Simulation summary

* L12 Pd3Pt (Pm-3m): WC density of states N(E) averaged over approximately E_F ± 0.2 eV 1.958 states/eV per atom, mean magnitude of the group velocity on the Fermi surface 2.769 10⁵ m/s
* tetragonal InSrBa2 (P4/mmm): LDA density of states N(E) averaged over approximately E_F ± 0.2 eV 1.020 states/eV per atom, mean magnitude of the group velocity on the Fermi surface 2.741 10⁵ m/s